First-principles data

When KAlH₂ in Cmcm is calculated with r²SCAN, the elastic constant (C44) is 10.8 GPa, the elastic constant (C55) is 18.1 GPa and the elastic constant (C66) is 4.9 GPa. When Sm2(Se2O5)2(SeO3) in P21/c is calculated with r2SCAN+rVV10, the mean Bader charge (Sm) is 2.32 e, the mean Bader charge (Se) is 2.09 e and the mean Bader charge (O) is -1.16 e.